* isolated Mg adatom at the B-type step (triangular microfacet) on Au(111): r2SCAN+rVV10 energy at the lower step edge relative to the terrace -0.616 eV
* isolated Ag adatom at the B-type step (triangular microfacet) on Pt(111): RPBE (remark: the program warned about an electronic state) energy at the lower step edge relative to the terrace -0.343 eV